Calculated properties

La3InC in Pm-3m was studied in PBE, where its volume per atom equals 29.0 Å^3/atom.
Within PBE, Mg2CuO3 in Immm (-0.8% uniaxial strain along [010]) is found to have a net spin moment of 0.15 μ_B/atom.
tetragonal Mn-Cu-Zn-Al compound MnCuZnAl in No. 99 (12 GPa) was studied in PBE, where its volume change equals -8.175 %.
Within GFN1-xTB (tight binding), trigonal SnSiGe2 in No. 156 (P3m1 ordered phase, 100% dissimilar pairs) is found to have a volume per atom of 25.3 Å^3/atom.
tetragonal GeBi2S2Te2 in No. 119 (8 GPa) was studied in r²SCAN, where its volume per atom equals 26.4 Å^3/atom.
tetragonal K4Cd2CS2 in No. 123 was studied in LDA, where its average DOS within approximately ±0.2 eV of the Fermi level equals 0.534 states/eV per atom.
Within PBE, hexagonal Hf3Sn3N8 (hafnium tin nitride) in No. 174 (10 GPa) is found to have a volume per atom of 15.4 Å^3/atom.
orthorhombic Sr2Cu2CrO5 (strontium copper chromium oxide) in No. 71 was studied in PBE+U, where its lattice constant a equals 3.436 angstrom, its lattice constant b equals 4.012 angstrom and its cell parameter along the c axis equals 19.00 angstrom.
Within r²SCAN, B-Nb2O5 in C2/c (+1.6% uniaxial strain along [010], other dimensions held) is found to have a harmonic average of the effective mass of holes over crystal directions of 2.896 m_e.
Within PBE+D3(BJ), 3R-tungsten diselenide is found to have a lattice constant a of 3.282 angstrom, a cell parameter along the c axis of 19.12 angstrom, a ρ of 9.547 g/cc, an average nearest-neighbor distance ⟨dNN⟩ of 2.534 angstrom, a shortest Se–X distance (X in the first shell) of 2.533 angstrom and a longest Se–neighbour distance in the first coordination sphere of 2.535 angstrom. In the lab, WSe2 (hexagonal, P63/mmc) shows a density of 9.2 g/cm³ (298 K).
Within PBE, Cs2Zn3N2Se in P6/mmm is found to have an average electron effective mass of 0.23 m_e.
Sb2Se3 in Pnma (-1.5% uniaxial strain along [010]) was studied in PBE+D3(BJ), where its energy relative to the unstrained structure equals 1.267 meV atom⁻¹ and its tension-positive uniaxial stress equals -1.020 GPa.